Compound	Symmetry	Case	Functional	Remark	Result
MgO	-	germanium-on-magnesium substitution (Ge_Mg), neutral charge state, defect density 1×10²⁰ cm⁻³	r²SCAN + T-matrix and Boltzmann transport	this method missed its lab check	phonon thermal conductivity k_ph at room temperature for a Casimir length of 20 nm 16.5 W m⁻¹ K⁻¹; phonon thermal conductivity k_ph at room temperature for a Casimir length of 100 nm 25.1 W m⁻¹ K⁻¹; phonon thermal conductivity k_ph at room temperature for a Casimir length of 1000 nm 33.1 W m⁻¹ K⁻¹
monoclinic HfO2	P21/c	Sn on Hf's site, neutral, 1e20 defects/cm³, axes a < b < c	PBEsol (partly with r²SCAN force constants) + T-matrix and Boltzmann transport	the same calculation in r2SCAN missed its lab check; the host's anharmonic force constants fit less well than usual	lattice thermal conductivity κ_lat in the [100] direction at room temperature 12.4 W m⁻¹ K⁻¹; κ_L along b at room temperature 14.3 W m⁻¹ K⁻¹; lattice thermal conductivity perpendicular to the ab plane at room temperature 10.8 W m⁻¹ K⁻¹
ZnInGaO4	R3m	Nb on Ga's site, ordered model, charge +2, no free-carrier scattering, 1e20 defects/cm³	PBEsol (partly with r²SCAN force constants) + T-matrix and Boltzmann transport	the same calculation in r2SCAN missed its lab check on dopants that give free carriers; the defect's scattering is probably a little low; the real, disordered material conducts heat much less well	κ_L (⊥ c, 300 K) 22.5 W m⁻¹ K⁻¹; κ_L ∥ c at room temperature 17.4 W m⁻¹ K⁻¹
AlN	-	arsenic in an interstitial position (As_i), -1 charge state, 1 × 10²⁰ defects per cm³, excluding scattering by free carriers, isotropic average	HSE06 (partly with r²SCAN force constants) + T-matrix and Boltzmann transport	the same calculation in r2SCAN missed its lab check on dopants that give free carriers; the defect's scattering is probably a little low; rough, as a distortion around the defect is nearly unstable	phonon thermal conductivity k_ph at room temperature for a Casimir length of 20 nm 23.5 W m⁻¹ K⁻¹; phonon thermal conductivity k_ph at room temperature for a Casimir length of 100 nm 40.6 W m⁻¹ K⁻¹; phonon thermal conductivity k_ph at room temperature for a Casimir length of 1000 nm 53.2 W m⁻¹ K⁻¹
zinc-blende SiC	-	arsenic in an interstitial position (As_i), charge state +1, 2 unpaired electrons, free-carrier scattering neglected, defect concentration 1 × 10²⁰ cm⁻³	r²SCAN + T-matrix and Boltzmann transport	this method missed its lab check on dopants that give free carriers; the defect's scattering is probably a little low; leaves out scattering by the defect's spin or reorientation; may not be converged in the phonon mesh	κ_L (300 K, massless defect, IFC perturbation only) 195 W m⁻¹ K⁻¹
GaAs	-	tantalum-on-gallium substitution (Ta_Ga), neutral defect with 2 unpaired electrons, concentration 1 × 10²⁰ cm⁻³	PBEsol (partly with r²SCAN force constants) + T-matrix and Boltzmann transport	the same calculation in r2SCAN missed its lab check; leaves out scattering by the defect's spin or reorientation; from a small supercell, whose images affect the defect strongly	LTC at room temperature with the defect modelled solely by its mass difference ΔM 23.2 W m⁻¹ K⁻¹; lattice thermal conductivity at room temperature with defect scattering from force-constant changes only 26.2 W m⁻¹ K⁻¹
Si	-	carbon in an interstitial position (C_i), q = +1, 1 unpaired spin, without phonon-carrier scattering	HSE06 (partly with r²SCAN force constants) + T-matrix and Boltzmann transport	the same calculation in r2SCAN missed its lab check on dopants that give free carriers; leaves out scattering by the defect's spin or reorientation; from a small supercell, whose images affect the defect strongly	lattice thermal conductivity (LTC) with 1 × 10^17 defects/cm^3 at room temperature 173 W m⁻¹ K⁻¹; lattice thermal conductivity at room temperature for a defect concentration of 1 × 10¹⁸ cm⁻³ 169 W m⁻¹ K⁻¹; lattice thermal conductivity at room temperature for a defect concentration of 1 × 10¹⁹ cm⁻³ 142 W m⁻¹ K⁻¹; phonon thermal conductivity at room temperature and a defect density of 1 × 10²⁰ cm⁻³ 80.4 W m⁻¹ K⁻¹
β-Si3N4	P63/m	lanthanum-on-silicon substitution (La_Si), charge state -1, off-site La (interstitial–vacancy-like), free-carrier scattering neglected, defect concentration 1×10²⁰ cm⁻³, directionally averaged	r²SCAN + T-matrix and Boltzmann transport	this method missed its lab check on dopants that give free carriers; this method makes the pure crystal's conductivity far too high	LTC at room temperature with the defect modelled solely by its mass difference ΔM 78.1 W m⁻¹ K⁻¹
zinc-blende AlAs	F-43m	interstitial Mg, charge +2, no free-carrier scattering, 1e20 defects/cm³	r²SCAN + T-matrix and Boltzmann transport	this method missed its lab check on dopants that give free carriers; the defect's scattering is probably a little low	phonon thermal conductivity k_ph at room temperature for a Casimir length of 20 nm 6.77 W m⁻¹ K⁻¹; phonon thermal conductivity k_ph at room temperature for a Casimir length of 100 nm 15.4 W m⁻¹ K⁻¹; phonon thermal conductivity k_ph at room temperature for a Casimir length of 1000 nm 33.4 W m⁻¹ K⁻¹
GaN	-	silver-on-gallium substitution (Ag_Ga), -2 charge state, 1 × 10²⁰ defects per cm³, excluding scattering by free carriers, isotropic average	HSE06 (partly with r²SCAN force constants) + T-matrix and Boltzmann transport	the same calculation in r2SCAN missed its lab check on dopants that give free carriers; the defect's scattering is probably a little low	lattice thermal conductivity at room temperature with defect scattering from force-constant changes only 108 W m⁻¹ K⁻¹
c-BN	-	hydrogen-on-nitrogen substitution (H_N), 1 × 10²⁰ cm⁻³ defects in the +1 charge state, 1 unpaired electron each, excluding scattering by free carriers	HSE06 (partly with r²SCAN force constants) + T-matrix and Boltzmann transport	the same calculation in r2SCAN missed its lab check on dopants that give free carriers; leaves out scattering by the defect's spin or reorientation; from a small supercell, whose images affect the defect strongly	LTC at room temperature with the defect modelled solely by its mass difference ΔM 790 W m⁻¹ K⁻¹
zinc-blende GeSi	F-43m	niobium-on-silicon substitution (Nb_Si), ordered structure, charge state -1, 2 unpaired electrons, free-carrier scattering neglected, defect concentration 1 × 10²⁰ cm⁻³	PBEsol (partly with r²SCAN force constants) + T-matrix and Boltzmann transport	the same calculation in r2SCAN missed its lab check on dopants that give free carriers; leaves out scattering by the defect's spin or reorientation; from a small supercell, whose images affect the defect strongly; the real, disordered material conducts heat much less well	phonon thermal conductivity k_ph at room temperature for a Casimir length of 20 nm 6.68 W m⁻¹ K⁻¹; phonon thermal conductivity k_ph at room temperature for a Casimir length of 100 nm 12.5 W m⁻¹ K⁻¹; phonon thermal conductivity k_ph at room temperature for a Casimir length of 1000 nm 20.4 W m⁻¹ K⁻¹
zinc-blende BP	-	magnesium-on-boron substitution (Mg_B), q = -1, without phonon-carrier scattering	PBEsol (partly with r²SCAN force constants) + T-matrix and Boltzmann transport	the same calculation in r2SCAN missed its lab check on dopants that give free carriers	lattice thermal conductivity (LTC) with 1 × 10^17 defects/cm^3 at room temperature 490 W m⁻¹ K⁻¹; lattice thermal conductivity at room temperature for a defect concentration of 1 × 10¹⁸ cm⁻³ 459 W m⁻¹ K⁻¹; lattice thermal conductivity at room temperature for a defect concentration of 1 × 10¹⁹ cm⁻³ 341 W m⁻¹ K⁻¹; phonon thermal conductivity at room temperature and a defect density of 1 × 10²⁰ cm⁻³ 162 W m⁻¹ K⁻¹; lattice part of the thermal conductivity at room temperature with 1 × 10²¹ defects per cm³ 57.8 W m⁻¹ K⁻¹
diamond (C)	-	titanium in an interstitial position (Ti_i), charge state q = 0	r²SCAN + T-matrix and Boltzmann transport	this method missed its lab check; rough, as it's largely extrapolated to long waves	lattice part of the thermal conductivity at room temperature with 1 × 10²¹ defects per cm³ 168 W m⁻¹ K⁻¹
alpha-Al2O3	-	tin-on-aluminum substitution (Sn_Al), charge state -1, free-carrier scattering neglected, defect concentration 1 × 10²⁰ cm⁻³	r²SCAN + T-matrix and Boltzmann transport	this method missed its lab check on dopants that give free carriers; the defect's scattering is probably a little low; may not be converged in the phonon mesh	κ_L (⊥ c, 300 K) 26.2 W m⁻¹ K⁻¹; κ_L ∥ c at room temperature 27.0 W m⁻¹ K⁻¹
ZnO	-	gold-on-zinc substitution (Au_Zn), 1E20 defects/cm3 of charge -1, Au relaxes away from the ideal site, phonon scattering by carriers not included	r²SCAN + T-matrix and Boltzmann transport	this method missed its lab check on dopants that give free carriers; the defect's scattering is probably a little low	κ_L (⊥ c, 300 K) 21.8 W m⁻¹ K⁻¹; κ_L ∥ c at room temperature 26.3 W m⁻¹ K⁻¹
α-Ga2O3	-	phosphorus-on-oxygen substitution (P_O), -1 charge state, 1 × 10²⁰ defects per cm³, excluding scattering by free carriers, isotropic average	PBEsol (partly with r²SCAN force constants) + T-matrix and Boltzmann transport	the same calculation in r2SCAN missed its lab check on dopants that give free carriers	LTC at room temperature with the defect modelled solely by its mass difference ΔM 15.2 W m⁻¹ K⁻¹
monoclinic ZrO2	-	fluorine-on-oxygen substitution (F_O), 3-fold O site, q = +1, no phonon-carrier scattering, isotropic average	HSE06 (partly with r²SCAN force constants) + T-matrix and Boltzmann transport	the same calculation in r2SCAN missed its lab check on dopants that give free carriers; the defect's scattering is probably a little low; the host's anharmonic force constants fit less well than usual	lattice thermal conductivity (LTC) with 1 × 10^17 defects/cm^3 at room temperature 11.1 W m⁻¹ K⁻¹; lattice thermal conductivity at room temperature for a defect concentration of 1 × 10¹⁸ cm⁻³ 11.1 W m⁻¹ K⁻¹; lattice thermal conductivity at room temperature for a defect concentration of 1 × 10¹⁹ cm⁻³ 11.1 W m⁻¹ K⁻¹; phonon thermal conductivity at room temperature and a defect density of 1 × 10²⁰ cm⁻³ 10.8 W m⁻¹ K⁻¹; lattice part of the thermal conductivity at room temperature with 1 × 10²¹ defects per cm³ 9.06 W m⁻¹ K⁻¹
zinc-blende InP	F-43m	Sb on P's site, neutral, 1e20 defects/cm³	HSE06 (partly with r²SCAN force constants) + T-matrix and Boltzmann transport	the same calculation in r2SCAN missed its lab check	LTC at room temperature with the defect modelled solely by its mass difference ΔM 37.0 W m⁻¹ K⁻¹; lattice thermal conductivity at room temperature with defect scattering from force-constant changes only 52.2 W m⁻¹ K⁻¹